Computed values

| Formula | Symmetry | System | Functional | Remark | Highest phonon wavenumber at q = 0 (without LO–TO splitting) [cm^-1] |
|---|---|---|---|---|---|
| CdI2-type HfSe2 | - | - | optB88-vdW | without LO-TO splitting | 214 |
| tetragonal YBiO4 | I41/amd | - | DFT-PBE | without LO-TO splitting | 660 |
| tetragonal NiCuIn4 | I422 | - | PET-OMat-S (machine-learned potential) | without LO-TO splitting | 177 |
| orthorhombic ordered Pb2Si0.5Ge2.5 | Imm2 | - | PET-OMAD-S (machine-learned potential) | without LO-TO splitting | 308 |
| NiPtCuAl | F-43m | - | EAM (force field) | without LO-TO splitting | 297 |
| hexagonal Ru2Ni2GeSi | P-6m2 | - | PET-OMat-S (machine-learned potential) | without LO-TO splitting | 351 |
| trigonal CdHgSTe | P3m1 | -1% biaxial strain parallel to (0001) | SevenNet-l3i5 (machine-learned potential) | without LO-TO splitting | 243 |
| NaLaHf2O6 | I-42m | - | DFT-PBEsol | without LO-TO splitting | 826 |